- F-43m ZnTe containing 5.6×10²⁰ cm⁻³ of Sb_Te defects (3.12% of Te sites), regular array of uncharged dopant atoms, r2SCAN+rVV10-optimized cell of the undoped host, spin-orbit effects omitted: TASK on r2SCAN geometries (remark: the same calculation in HSE06 missed its lab check) upward shift of the absorption onset energy 0.138 eV, hole optical effective mass 0.527 m0, ħω_p 1.21 eV
- BN, N recoil, hexagonal BN structure, atom with 3 B neighbours, 192 atoms at 0 K, lattice from r2SCAN+rVV10, recoil direction [1 -0.55 -0.45 -0.43] (45° from a bond), passing 0.6 Å from the N atom 5.0 Å along the path, one run with a 24.8 eV recoil: r2SCAN molecular dynamics displacement of the primary knock-on atom from its lattice site at 26.42 fs 2.71 Å, displacement of the primary knock-on atom from its lattice site at 39.91 fs 2.76 Å, displacement of the primary knock-on atom from its lattice site at 59.09 fs 2.76 Å, displacement of the primary knock-on atom from its lattice site at 87.46 fs 2.94 Å, displacement of the primary knock-on atom from its lattice site at 130.4 fs 2.71 Å
- HfC (Fm-3m), Pt incorporated on the C sublattice: optB86b-vdW on r2SCAN geometries (remark: not checked against measurements) solution energy of Pt relative to bulk Pt and diamond 3.97 eV
- 4H-SiC (P63mc), Be on C's site, 4H polytype, charge -1, spin 1/2, on the quasi-cubic site of C, about Cs symmetry, nucleus: Si with 4 C at 1.88 to 1.90 Å, 4.76 Å from the atom with the most spin, mean of 2 alike: r2SCAN on HSE06 geometries net unpaired spin inside the atomic Voronoi polyhedron 0.013 electrons
- antipolar Pbca-ZrO2 with 6.25% of the host cations replaced by magnesium and 12.5% by tantalum, σ = 0, single SQS configuration, Zr26Ta4Mg2O64: HSE06 on r2SCAN+rVV10 geometries (remark: not checked against measurements) calculated energy band gap (counting any defect levels) 4.79 eV
- MoP (P-6m2), In diffusion by exchange with a vacancy, substitutional on the P site, paired with a P vacancy, chemical potentials limited by the elemental phases or spontaneous vacancy formation, competing compounds neglected: PBEsol on r2SCAN geometries (remark: the same calculation in r2SCAN missed its lab check; diffusion in real samples may be far faster) activation energy of diffusion with equilibrium vacancies, Mo-rich 3.57 eV, activation energy of diffusion with equilibrium vacancies, P-rich 5.09 eV
- rutile GeO2 (P42/mnm), N on O's site next to Si on Ge's site, charge 0, spin 1/2, about C2v symmetry, nucleus: O with 1 Si at 1.80 Å and 2 Ge at 1.89 to 1.93 Å, 2.58 Å from the atom with the most spin, mean of 4 alike: HSE isotropic hyperfine interaction with the oxygen-17 nucleus -3.70 MHz, anisotropic ¹⁷O hyperfine coupling constant b (A∥ = a + 2b) -3.13 MHz, ¹⁷O NQCC 7.47 MHz, asymmetry parameter of the electric-field-gradient (EFG) tensor 0.08, net unpaired spin inside the atomic Voronoi polyhedron 0.015 electrons, site-projected net spin of s character (PAW sphere) 0.001 electrons
- C_O defect near the interface between amorphous Al2O3 and the amorphous InGaZn4O7 beneath it, 0.3 angstroms inside the Al2O3 (amorphous) from interface 1: HSE (remark: one site in one model; one charge is only metastable; this method missed its lab check) (0/-1) charge transition level above the VBM of amorphous InGaZn4O7 3.07 eV
- unpassivated Si(111)-2×2 with adatoms and rest atoms, etch step ClF3(g) → ClF2 (on 1 Si) + F (on 1 Si) (ClF3 breaking its Cl-F bond), 1.54 nm^2 surface supercell: r2SCAN+rVV10 zero-point correction to ΔEr, infinitely separated reactants to product 0.04 eV
- subsurface B interstitial at the Ru(10-15) stepped surface, B: 1.0 at./nm², strongest-binding site 2.15–4.3 Å deep: rev-vdW-DF2 height of the boron atom over the uppermost atoms of the pristine surface -5.09 Å, nearest-neighbor B–Ru distance 2.02 Å, Bader effective charge of B -0.04 e
- hydroxylated monoclinic HfO2 (-111) facet with 2.3 terminal OH and 2.3 μ-OH groups per nm², Ge atom (in Cl3Ge; bonded to 3 Cl, and to 3 O of the surface) of reacted GeCl4 (split into Cl3Ge (on Hf and O) and Cl (on Hf)), surface coverage 0.76 nm⁻²: r2SCAN on r2SCAN+rVV10 geometries (remark: other products may be lower) net Bader charge of the germanium atom in the ground state 2.16 e, final-state Bader charge of Ge, including the core-hole charge 2.23 e, screening electrons gained by the adsorbate with the core hole (Bader count, which overstates charge transfer) 0.43
- wurtzite GaN with 8.33% Li and 16.7% Zr on the cation sublattice, zero pressure, single Ga36Zr8Li4N48 SQS realization, uniform (no nucleation or domain walls) switching through the layered hexagonal structure: HSE06 on r2SCAN+rVV10 geometries calculated energy band gap (at the transition state) 2.07 eV
- α-cristobalite SiO2(101) with 4.9 single silanols per nm², gain peak (mostly the C-H stretch of CH3 bonded to N) in the infrared difference spectrum (after less before, reacting groups only, field normal to the surface, 20 cm-1 line width) of the step O-HfCl3* + Me2NNH2 → O-HfCl2(NHNMe2)* + HCl (earlier: HfCl4 binds at O-H and loses Cl as HCl), 1.6 nm² cell: r2SCAN+rVV10 (remark: not checked against measurements; the product may have lower forms) IR intensity gain per cell, expressed as a single line of equal peak height 2.5 km/mol
- initially uncovered monoclinic-phase WO3 (001) facet following adsorption of 5.5 HF per square nanometre, 1.08 nm^2 surface supercell: RPBE//r2SCAN+rVV10 shift of the vacuum level from the unmodified surface, relative to the potential deep in the slab -0.01 eV
- anatase-phase TiO2 with 2 Ga substituted for Ti and 1 O atom removed in a cell of 24 formula units, configuration: lowest-energy found, stress: none, space group: Pm: r2SCAN+rVV10 (remark: not checked against measurements) largest deviation of Ga from its ideal lattice site 0.26 Å, largest deviation of O from its ideal lattice site 1.52 Å
- two-layer PtSSe on PtS2 heterostructure in the AbC BaC stacking, with Se-Pt-S sequence from the bottom in the top layer, anion positions in capital letters, lowest plane first, strained to remove the lattice mismatch: optB86b-vdW (remark: not checked against measurements; sensitive to the choice of valence shells) stacking energy with respect to AbC AcB 13.73 meV per unit cell, vertical distance between the nearest atomic planes of adjacent layers 2.904 Å